## Ni(tmeda)(C2H4)Cl adsorbed on Al-terminated Ni2Al3(10-11), tmeda: tetramethylethylenediamine
rev-vdW-DF2 results
remark: some starts fell apart, so it may be short-lived
longest C-N bond length within the adsorbate: 1.50 Å
Ni-Cl bond length within the adsorbate: 2.57 Å